First-principles data

Kr (Fm3̄m) by MN15-L → calculated Eg^dir 6.165 eV; vs measured: Kr (solid, Fm-3m): band gap = 11.7 eV
B19 MoRh (Pmma), +1% biaxial strain in the (100) plane by SevenNet-0 (machine-learned potential) → cell volume per atom 15 Å3/atom
Cr1 Mo2 N2 Nb1 (P4mm), ε_biax = +2% in the (001) plane by HSE06 (remark: doubtful) → calculated electronic band gap 0.0 eV
Co5 Ir1 Ni1 (Cmmm) by r2SCAN (remark: doubtful) → cell volume per atom 11 Å3/atom
C₄H₅IN₂O (P1̄), ε_biax = -4.5% in the (010) plane by HISS+SOC → calculated electronic band gap 5.2 eV
Nb1 O6 Sc1 Sr2 (P4/mbm) by HSEsol → calculated electronic band gap 2.2 eV
Cs1 H1 P1 (P1) by HSE06 → calculated electronic band gap 2.7 eV
Ba1 Ge2 Mn2 (I4/mmm), ε_biax = -2% in the (001) plane by SevenNet-l3i5 (machine-learned potential) → strain energy 4.981 meV/atom, mean in-plane stress σ∥ (positive = tensile) -1.959 GPa
C2 Si3 Sn1 (P3m1), ε_biax = -0.75% in the (0001) plane by r2SCAN → calculated electronic band gap 0.0 eV
Al2 Ga3 P4 Sb1 (R3m) by PBEsol → E_f -0.4 eV atom⁻¹
LiSr2AgP2 (P-6m2) by PBEsol → C13 28.37 GPa, C33 76.73 GPa, C44 37.05 GPa, isotropic Poisson ratio (VRH) 0.214, longitudinal wave velocity of the polycrystalline aggregate 4.978 km s⁻¹, transverse sound velocity vt of the polycrystalline aggregate 3.002 km s⁻¹
C1 Ga1 W2 (R3m), using the Nb₂GaC cell parameters by PET-OMAD-S (machine-learned potential) → C44 68.72 GPa, isotropic Poisson ratio (VRH) 0.271, longitudinal wave velocity of the polycrystalline aggregate 4.170 km s⁻¹, transverse sound velocity vt of the polycrystalline aggregate 2.338 km s⁻¹, Debye temperature from elastic wave velocities 320.2 K